Simulation summary

| formula | symmetry | case | theory | result |
|---|---|---|---|---|
| Cs2SrCdBiAs | Pbam | - | HSE06 with spin-orbit coupling | spin splitting at the conduction edge in HSE06 0.000 meV; band gap with spin-orbit coupling in HSE06 0.21 eV; spin splitting at the valence edge in HSE06 0.000 meV; linear coefficient of the valence edge's spin splitting in HSE06 0.00 eV Å; linear coefficient of the conduction edge's spin splitting in HSE06 0.00 eV Å; excess of the least direct gap over the band gap with spin-orbit coupling in HSE06 0.00 eV |
| monoclinic GePN₃ | Cc, #9 | - | evGW0 from r2SCAN | least direct gap by evGW0 6.19 eV |
| orthorhombic ordered In₀.₂Al₀.₈As | C222₁, #20 | - | r2SCAN+rVV10 | net magnetic moment 0.00 μB/atom |
| rutile TiO2 | P42/mnm | gap: HSE06, wavelength: 232, period: 94, width: 28, height: 140 | Meep, on r2SCAN+U with the gap of HSE06 | wire-grid extinction ratio at 232 nm 48.3 dB; wire-grid transmittance at 232 nm 42 % |
| Cs2HfO3 | Cmcm | - | r2SCAN meta-GGA | bulk modulus 48 GPa |
| Fe7TaO12 | Cc | - | r2SCAN with the gap of HSE06, with independent particles | film's extinction coefficient k at 193 nm 1.28; film's refractive index n at 193 nm 1.94 |
| orthorhombic BaThTe₃ | Pnma, #62 | temperature: 300 | r2SCAN meta-GGA | lattice thermal conductivity along c at 300 K by the Boltzmann equation in r2SCAN 0.44 W/(m K) |
| orthorhombic ordered CdSb₀.₅As₀.₅ | Pca2₁, #29 | - | r2SCAN+rVV10 | bulk modulus 55 GPa |
| Ni2Al3Si | P-4m2 | - | r2SCAN meta-GGA | shear modulus 65 GPa; Young's modulus 168 GPa |
| monoclinic metaboric acid | P2₁, #4 | - | r2SCAN meta-GGA | bulk modulus 80 GPa |
| rhombohedral Ca₃CdO₄ | R3̄m, #166 | - | r2SCAN meta-GGA | electronic permittivity 3.87; lowest optical vibration at Γ 95 cm⁻¹; highest vibration at Γ, with the longitudinal shift 559 cm⁻¹ |
| cubic thallium arsenic selenide (221) | P2₁3, #198 | - | r2SCAN+rVV10 | surface energy 0.36 J/m2 |
| monoclinic Gd₉Ti₆NbO₂₈ | Pm, #6 | - | r2SCAN meta-GGA | lowest optical vibration at Γ 29 cm⁻¹ |
| orthorhombic NiCrTiS₄ | Imma, #74 | - | r2SCAN meta-GGA | density 3.97 g/cm³; energy above competing phases 4 meV/atom; cohesive energy 4.64 eV/atom; states at Fermi level 0.12 per eV per atom |
| hexagonal diindium triselenide | P6₃mc, #186 | carriers: both | HSE06 hybrid DFT | least vertical distance from the electrons' band to the next, near its edge, in HSE06, up to 5 eV 0.00 eV; hole mass in HSE06, in the lightest direction 0.31 mₑ; hole mass in HSE06, in the heaviest direction 3.19 mₑ; assured density-of-states mass of the holes in HSE06 3.42 mₑ; complexity factor of the holes in HSE06 9.1; assured complexity factor of the holes in HSE06 9.1 |
| monoclinic Mg₂PdAgGeSb | P2₁/m, #11 | - | r2SCAN+rVV10 | redness a* less yellowness b* 1.0 |
| orthorhombic PtAl₄ | Cmmm, #65 | - | r2SCAN meta-GGA | root-mean-square Fermi velocity 8.96 10⁵ m/s; plasma frequency along a 6.84 eV; plasma frequency along b 5.39 eV; plasma frequency along c 5.62 eV |
| trigonal MgPtTeO₆ (0001) | P3̄1c, #163 | - | r2SCAN meta-GGA | surface energy 0.71 J/m2 |
| tetragonal K₂ZnV₂O₇ | P4̄2₁m, #113 | temperature: 300 | Boltzmann equation in PET-MAD, on a structure that the potential relaxed and DFT didn't | mean lattice thermal conductivity at 300 K by the Boltzmann equation in a learned potential 0.85 W/(m K); lattice thermal conductivity in its best direction at 300 K by the Boltzmann equation in a learned potential 1.00 W/(m K); lattice thermal conductivity in its worst direction at 300 K by the Boltzmann equation in a learned potential 0.56 W/(m K); ratio of the best direction's lattice thermal conductivity to the worst's at 300 K by the Boltzmann equation in a learned potential 1.79; mean lattice thermal conductivity with one isotope of each element at 300 K by the Boltzmann equation in a learned potential 0.86 W/(m K); mean width of the phonons, as a share of their frequency, at 300 K by the Boltzmann equation in a learned potential 6.97 % |
| hexagonal Ti₃Os₃SiP₂ | P6̄2m, #189 | - | r2SCAN+rVV10 | density 10.65 g/cm³; energy above competing phases -16 meV/atom; cohesive energy 6.77 eV/atom; states at Fermi level 0.56 per eV per atom |
| Sc2PS | R-3m | - | r2SCAN meta-GGA | phonon-limited resistivity at 300 K along the best direction in r2SCAN 14.19 μΩ cm; ratio of the highest to the lowest resistivity by direction in r2SCAN 1.20; phonon-limited resistivity at 77 K by Ziman's formula in r2SCAN 1.35 μΩ cm; rise of the phonon-limited resistivity with temperature at 300 K in r2SCAN 0.398 % per K; Drude lifetime of the electrons at 300 K in r2SCAN 12.7 fs; plasma energy in r2SCAN 5.06 eV |
| Ba3AgHgSb3 | P-6 | - | r2SCAN meta-GGA | calculated least direct gap 0.31 eV |
| rhombohedral TiWC₂ (101̄7) | R3̄m, #166 | - | GGA-PBEsol | work function 4.25 eV |
| Pd8Ge | Cmmm | - | r2SCAN meta-GGA | volume 15.4 Å³/atom |
| Al4GeSe3S | P1 | - | r2SCAN+rVV10 | bulk modulus 46 GPa |
| Na2NiHfO4 | P2/m | - | r2SCAN meta-GGA | volume 11.3 Å³/atom |
| orthorhombic K₂AgAu₂ | Cmce, #64 | - | r2SCAN+rVV10 | ratio of the second-greatest to the greatest of the three principal plasma energies 0.70; share of sunlight that a flat surface absorbs 48 %; transmittance of daylight through a film 10 nm thick 59 %; plasmonic quality −ε1/ε2 at 633 nm 0.66; reflectance at 633 nm 44 %; contrast of the reflectance between polarisations at 633 nm 64 points |
| monoclinic Cu₃Ge₁₈O₃₂ | Cm, #8 | - | r2SCAN meta-GGA | lowest plasma frequency of any direction 0.50 eV; highest plasma frequency of any direction 2.67 eV; plasma frequency along a 0.50 eV; plasma frequency along b 2.67 eV; plasma frequency along c 1.83 eV; root-mean-square Fermi velocity 5.38 10⁵ m/s |
| VO | Cmcm | (110) surface | r2SCAN meta-GGA | work function 3.19 eV |
| monoclinic Bi₂Se₂O₉ | P2₁/c, #14 | temperature: 300 | Boltzmann equation in PET-MAD, on a structure that the potential relaxed and DFT didn't | mean width of the phonons, as a share of their frequency, at 300 K by the Boltzmann equation in a learned potential 19.50 % |
| trigonal ordered NaMg₀.₅Cd₀.₅P | P3m1, #156 | - | r2SCAN meta-GGA | density 3.38 g/cm³; energy above competing phases 71 meV/atom; cohesive energy 2.49 eV/atom |
| KNaSb2Se4 | P1 | - | HSE06 hybrid DFT | calculated band gap 1.70 eV |